Relaxed structures from a DFT study of the gas-phase protolysis TiCpCl3 + N2H4 → Ti(NH2NH)Cl3 + CpH

They can include metastable forms and fragments. Learned potentials proposed many of the starting structures.

The reactants' complex (5 C, 3 Cl, 9 H, 2 N and 1 Ti atoms, singlet), relaxed in ωB97X-D3(BJ):
20
pbc="F F F"
Ti 0.012 -0.012 -1.003
C -1.957 0.98 -0.316
H -2.846 0.755 -0.901
C -1.024 2.016 -0.586
H -1.078 2.724 -1.411
C 0.034 1.906 0.346
H 0.927 2.527 0.37
C -0.242 0.803 1.191
H 0.385 0.424 1.996
C -1.474 0.235 0.785
H -1.94 -0.652 1.209
Cl -0.866 -2.148 -1.094
Cl 2.091 0.773 -1.644
Cl -0.719 0.325 -3.111
N 1.062 -1.997 1.329
H 1.756 -2.71 1.535
H 0.222 -2.47 1.005
N 1.504 -1.202 0.23
H 2.182 -0.526 0.563
H 1.969 -1.752 -0.492
